First-principles data

gaseous In(SH), name: (sulfanyl)indium by binary-encounter-Bethe (BEB) theory on G0W0 levels//ωB97X-D3(BJ) (remark: not checked against measurements) => electron-impact ionization rate coefficient (Maxwellian electrons, kT = 2 eV) 7.3e-16 m³/s, electron-impact ionization rate coefficient (Maxwellian electrons, kT = 3 eV) 4.4e-15 m³/s, electron-impact ionization rate coefficient (Maxwellian electrons, kT = 5 eV) 2.1e-14 m³/s, electron-impact ionization rate coefficient (Maxwellian electrons, kT = 10 eV) 8.6e-14 m³/s
gaseous AsH2Cl, name: chloroarsine by binary-encounter-Bethe (BEB) theory on G0W0 levels//ωB97X-D3(BJ) (remark: not checked against measurements) => electron-impact ionization rate coefficient (Maxwellian electrons, kT = 2 eV) 2.2e-16 m³/s, electron-impact ionization rate coefficient (Maxwellian electrons, kT = 3 eV) 1.9e-15 m³/s, electron-impact ionization rate coefficient (Maxwellian electrons, kT = 5 eV) 1.3e-14 m³/s, electron-impact ionization rate coefficient (Maxwellian electrons, kT = 10 eV) 6.5e-14 m³/s
gaseous VCl3I, name: trichloroiodovanadium by binary-encounter-Bethe (BEB) theory on Hartree-Fock orbitals with an ωB97M-V threshold (remark: not checked against measurements; its ionization threshold is unsure) => electron-impact ionization rate coefficient (Maxwellian electrons, kT = 2 eV) 3.2e-16 m³/s, electron-impact ionization rate coefficient (Maxwellian electrons, kT = 3 eV) 3e-15 m³/s
gaseous Ru(chd)(CO)3, name: tricarbonyl(1,3-cyclohexadiene)ruthenium by binary-encounter-Bethe (BEB) theory on G0W0 levels//ωB97X-D3(BJ) (remark: not checked against measurements) => electron-impact ionization rate coefficient (Maxwellian electrons, kT = 2 eV) 1.1e-15 m³/s, electron-impact ionization rate coefficient (Maxwellian electrons, kT = 3 eV) 7.2e-15 m³/s, electron-impact ionization rate coefficient (Maxwellian electrons, kT = 5 eV) 4.2e-14 m³/s, electron-impact ionization rate coefficient (Maxwellian electrons, kT = 10 eV) 2.1e-13 m³/s
gaseous Pt(O2CH), name: (formato)platinum by binary-encounter-Bethe (BEB) theory on G0W0 levels//ωB97X-D3(BJ) (remark: not checked against measurements) => electron-impact ionization rate coefficient (Maxwellian electrons, kT = 2 eV) 5.5e-16 m³/s, electron-impact ionization rate coefficient (Maxwellian electrons, kT = 3 eV) 3.8e-15 m³/s, electron-impact ionization rate coefficient (Maxwellian electrons, kT = 5 eV) 2.1e-14 m³/s, electron-impact ionization rate coefficient (Maxwellian electrons, kT = 10 eV) 9.7e-14 m³/s
gaseous CrCl, name: chromium monochloride by binary-encounter-Bethe (BEB) theory on G0W0 levels//ωB97X-D3(BJ) (remark: not checked against measurements) => electron-impact ionization rate coefficient (Maxwellian electrons, kT = 2 eV) 4.8e-16 m³/s, electron-impact ionization rate coefficient (Maxwellian electrons, kT = 3 eV) 3.2e-15 m³/s, electron-impact ionization rate coefficient (Maxwellian electrons, kT = 5 eV) 1.7e-14 m³/s, electron-impact ionization rate coefficient (Maxwellian electrons, kT = 10 eV) 7.2e-14 m³/s
gaseous InOI, name: iodooxoindium by binary-encounter-Bethe (BEB) theory on G0W0 levels//ωB97X-D3(BJ) (remark: not checked against measurements) => electron-impact ionization rate coefficient (Maxwellian electrons, kT = 2 eV) 4.5e-16 m³/s, electron-impact ionization rate coefficient (Maxwellian electrons, kT = 3 eV) 3.3e-15 m³/s, electron-impact ionization rate coefficient (Maxwellian electrons, kT = 5 eV) 1.9e-14 m³/s, electron-impact ionization rate coefficient (Maxwellian electrons, kT = 10 eV) 8.8e-14 m³/s
gaseous VCl3(NiPr2), name: trichloro(diisopropylamido)vanadium by binary-encounter-Bethe (BEB) theory on G0W0 levels//ωB97X-D3(BJ) (remark: not checked against measurements) => electron-impact ionization rate coefficient (Maxwellian electrons, kT = 2 eV) 6.3e-16 m³/s, electron-impact ionization rate coefficient (Maxwellian electrons, kT = 3 eV) 5.8e-15 m³/s, electron-impact ionization rate coefficient (Maxwellian electrons, kT = 5 eV) 4.1e-14 m³/s, electron-impact ionization rate coefficient (Maxwellian electrons, kT = 10 eV) 2.2e-13 m³/s
gaseous WF4, name: tungsten tetrafluoride by binary-encounter-Bethe (BEB) theory on G0W0 levels//ωB97X-D3(BJ) (remark: not checked against measurements) => electron-impact ionization rate coefficient (Maxwellian electrons, kT = 2 eV) 1.4e-16 m³/s, electron-impact ionization rate coefficient (Maxwellian electrons, kT = 3 eV) 1.1e-15 m³/s, electron-impact ionization rate coefficient (Maxwellian electrons, kT = 5 eV) 7.6e-15 m³/s, electron-impact ionization rate coefficient (Maxwellian electrons, kT = 10 eV) 4.6e-14 m³/s
gaseous Ge(OEt), name: ethoxogermanium by binary-encounter-Bethe (BEB) theory on G0W0 levels//ωB97X-D3(BJ) (remark: not checked against measurements) => electron-impact ionization rate coefficient (Maxwellian electrons, kT = 2 eV) 9e-16 m³/s, electron-impact ionization rate coefficient (Maxwellian electrons, kT = 3 eV) 4.6e-15 m³/s, electron-impact ionization rate coefficient (Maxwellian electrons, kT = 5 eV) 2.1e-14 m³/s, electron-impact ionization rate coefficient (Maxwellian electrons, kT = 10 eV) 9.2e-14 m³/s
gaseous Mn(EtCp)2, name: bis(ethylcyclopentadienyl)manganese by binary-encounter-Bethe (BEB) theory on G0W0 levels//ωB97X-D3(BJ) (remark: not checked against measurements; a ground state's spin is unsure) => electron-impact ionization rate coefficient (Maxwellian electrons, kT = 2 eV) 2.1e-15 m³/s, electron-impact ionization rate coefficient (Maxwellian electrons, kT = 3 eV) 1.2e-14 m³/s, electron-impact ionization rate coefficient (Maxwellian electrons, kT = 5 eV) 6.5e-14 m³/s, electron-impact ionization rate coefficient (Maxwellian electrons, kT = 10 eV) 3e-13 m³/s
gaseous MgCp(SMe), name: (cyclopentadienyl)(methanethiolato)magnesium by binary-encounter-Bethe (BEB) theory on G0W0 levels//ωB97X-D3(BJ) (remark: not checked against measurements) => electron-impact ionization rate coefficient (Maxwellian electrons, kT = 2 eV) 1.2e-15 m³/s, electron-impact ionization rate coefficient (Maxwellian electrons, kT = 3 eV) 7.5e-15 m³/s, electron-impact ionization rate coefficient (Maxwellian electrons, kT = 5 eV) 4e-14 m³/s, electron-impact ionization rate coefficient (Maxwellian electrons, kT = 10 eV) 1.8e-13 m³/s